[PBE] Na1 O6 Rb1 [I222, no. 23]: energy relative to the composition-weighted average of NaO₃ and RbO₃ in their I4/mcm forms = 2.971 meV/atom